Formula, Space group, Theory, mh* along the heaviest direction [mₑ], Splitting between the top two valence bands at the VBM [eV], Smallest splitting between the lowest and next conduction bands near the conduction band minimum [eV], Smallest separation ΔE_min to the next band for near-edge hole states [eV]
MgIn2O2Cl4, C2/m, r²SCAN, 18.2, 0.07, 1.65, 0.00
CsTlSnCl6, F-43m, r²SCAN+rVV10, 2.08, 0.00, 3.67, 0.00